First-principles data

Crystal & Symmetry & System & Theory & Remark & Result \\
\hline
hafnon (HfSiO$_{4}$) & - & Fe at an interstitial site, chemical potentials referenced to the elemental phases & r²SCAN with HSE06 band edges & a lower state may be missing; not checked against measurements & midgap formation energy 3.91 eV; lowest-formation-energy charge state at midgap 1 e \\
N on Si's site near the interface of pseudomorphic Si0.75Ge0.25 on Si(001) & - & 2.4 Å into the Si0.75Ge0.25 from interface 1, at a site bonded to 4 Si & HSE06 hybrid DFT & one site in one model; this method missed its lab check; includes rebonding & vertical charge transition level above the Si$_{0.75}$Ge$_{0.25}$ VBM (charge +1 → 0) 0.48 eV; relaxation energy after the vertical transition from charge +1 to 0 0.32 eV; ΔQ = (Σ m$_{i}$ ΔR_i²)^½ between charge states +1 and 0 5.4 amu^½ Å \\
HfZrO4 & Pc & C on O's site next to Mg on Hf's site, polar orthorhombic phase, Hf and Zr in alternate (001) planes, charge +1, spin 1/2, on the O site with 2 Hf and 1 Zr at a mean 2.11 Å, about C1 symmetry, nucleus: Zr with 7 O at 2.10 to 2.30 Å, 2.98 Å from the atom with the most spin & DD-PBE0 on HSE06 geometries & this charge is never the stable one & e²qQ/h (⁹¹Zr) 24.9 MHz; Voronoi spin population of the atom 0.013 electrons \\
monoclinic ZrO2 & P21/c & Nb on Zr's site, charge 0, spin 1/2, about C1 symmetry, nucleus: O with 1 Nb at 2.00 Å and 2 Zr at 2.10 to 2.15 Å, 2.0 Å from the atom with the most spin & HSE06 hybrid DFT & the sign means little, as η is near 1 & ¹⁷O quadrupole coupling constant 1.47 MHz; EFG asymmetry parameter η 0.94 \\